DFT results

| compound | functional | work of separation [J/m²] | shortest distance across [Å] | interface dipole [eV] |
|---|---|---|---|---|
| cubic GaAs(111)B on SnSe(100) (Pnma) | r²SCAN+rVV10 | 0.554 | 2.34 | 0.605 |